Calculated properties

Formula & Space group & System & Functional & Result \\
\hline
tetragonal KAcThTe$_{4}$S$_{2}$ & I4mm, no. 107 & - & r²SCAN+rVV10 & share of sunlight that a flat surface absorbs 44 %; plasmonic quality −ε1/ε2 at 1064 nm 2.81; reflectance at 1064 nm 71 %; transmittance of daylight through a film 10 nm thick 75 %; contrast of the reflectance between polarisations at 1064 nm 65 points; ratio of the second-greatest to the greatest of the three principal plasma energies 1 \\
cubic CaInSn$_{3}$Sb$_{3}$ & Pm$\bar{3}$m, no. 221 & - & r²SCAN+rVV10 & share of sunlight that a flat surface absorbs 20 %; plasmonic quality −ε1/ε2 at 633 nm 1.77; reflectance at 633 nm 83 %; transmittance of daylight through a film 10 nm thick 27 %; contrast of the reflectance between polarisations at 633 nm 0 points \\
LiHfCu4 & F-43m & - & r2SCAN & share of sunlight that a flat surface absorbs 33 %; plasmonic quality −ε1/ε2 at 633 nm 0.61; reflectance at 633 nm 64 %; transmittance of daylight through a film 10 nm thick 32 %; contrast of the reflectance between polarisations at 633 nm 0 points; mean ε2 of the transitions between bands from 800 to 2500 nm 56.5 \\
tetragonal BaPd$_{2}$P$_{2}$ & I4/mmm, no. 139 & - & r²SCAN+rVV10 & share of sunlight that a flat surface absorbs 52 %; plasmonic quality −ε1/ε2 at 633 nm 0.01; reflectance at 633 nm 43 %; transmittance of daylight through a film 10 nm thick 46 %; contrast of the reflectance between polarisations at 633 nm 16 points; ratio of the second-greatest to the greatest of the three principal plasma energies 0.78 \\
SrPtGa & Pnma & - & r2SCAN & share of sunlight that a flat surface absorbs 43 %; plasmonic quality −ε1/ε2 at 633 nm 0.00; reflectance at 633 nm 47 %; share of daylight that a film 10 nm thick passes 31 % \\
tetragonal CaTl$_{2}$Sn & P4/mmm, no. 123 & - & r2SCAN & share of sunlight that a flat surface absorbs 19 %; plasmonic quality −ε1/ε2 at 532 nm 1.48; reflectance at 532 nm 77 %; transmittance of daylight through a film 10 nm thick 25 %; contrast of the reflectance between polarisations at 532 nm 6 points \\
tetragonal Li$_{2}$PtSi & P4/nmm, no. 129 & - & r2SCAN & share of sunlight that a flat surface absorbs 41 %; plasmonic quality −ε1/ε2 at 633 nm 0.02; reflectance at 633 nm 50 %; transmittance of daylight through a film 10 nm thick 45 %; contrast of the reflectance between polarisations at 633 nm 10 points; ratio of the second-greatest to the greatest of the three principal plasma energies 1 \\
α-molybdenum disilicide & I4/mmm, no. 139 & - & r²SCAN+rVV10 & share of sunlight that a flat surface absorbs 56 %; plasmonic quality −ε1/ε2 at 1550 nm 0.00; reflectance at 1550 nm 36 %; contrast of the reflectance between polarisations at 1550 nm 3 points \\
KPd2Sb2 & I4/mmm & - & r2SCAN & share of sunlight that a flat surface absorbs 41 %; plasmonic quality −ε1/ε2 at 633 nm 0.36; reflectance at 633 nm 53 %; transmittance of daylight through a film 10 nm thick 47 %; contrast of the reflectance between polarisations at 633 nm 24 points; ratio of the second-greatest to the greatest of the three principal plasma energies 1 \\
tetragonal Li$_{4}$Bi$_{2}$Te & I4/mmm, no. 139 & - & r2SCAN & share of sunlight that a flat surface absorbs 42 %; plasmonic quality −ε1/ε2 at 633 nm 1.07; reflectance at 633 nm 63 %; transmittance of daylight through a film 10 nm thick 76 % \\
YCuSi & P63/mmc & - & r2SCAN & share of sunlight that a flat surface absorbs 46 %; plasmonic quality −ε1/ε2 at 633 nm 0.63; reflectance at 633 nm 61 %; contrast of the reflectance between polarisations at 633 nm 14 points; ratio of the second-greatest to the greatest of the three principal plasma energies 1 \\
cubic CaGa$_{3}$ & Pm$\bar{3}$m, no. 221 & - & r2SCAN & share of sunlight that a flat surface absorbs 17 %; plasmonic quality −ε1/ε2 at 633 nm 1.54; reflectance at 633 nm 84 %; transmittance of daylight through a film 10 nm thick 17 % \\
tetragonal RbIn$_{4}$ & I4/mmm, no. 139 & - & r2SCAN & share of sunlight that a flat surface absorbs 40 %; plasmonic quality −ε1/ε2 at 300 nm 1.17; reflectance at 300 nm 65 %; transmittance of daylight through a film 10 nm thick 21 %; contrast of the reflectance between polarisations at 300 nm 3 points; ratio of the second-greatest to the greatest of the three principal plasma energies 1 \\
rhombohedral Mg$_{2}$Pd$_{4}$PbSi & R$\bar{3}$m, no. 166 & - & r2SCAN & share of sunlight that a flat surface absorbs 34 %; plasmonic quality −ε1/ε2 at 800 nm 1.69; reflectance at 800 nm 79 %; transmittance of daylight through a film 10 nm thick 47 %; contrast of the reflectance between polarisations at 800 nm 1 points \\
SrAs & P-6m2 & wavelength: 633, thickness: 10 & PBEsol & share of sunlight that a flat surface absorbs 62 %; transmittance of daylight through a film 10 nm thick 48 %; width of the hyperbolic range of photon energy 0.51 eV; contrast of the reflectance between polarisations at 633 nm 48 points \\
hexagonal Os$_{2}$B$_{3}$ & P6$_{3}$/mmc, no. 194 & - & r²SCAN+rVV10 & share of sunlight that a flat surface absorbs 52 %; plasmonic quality −ε1/ε2 at 633 nm 0.00; reflectance at 633 nm 37 %; transmittance of daylight through a film 10 nm thick 37 %; contrast of the reflectance between polarisations at 633 nm 10 points; ratio of the second-greatest to the greatest of the three principal plasma energies 1 \\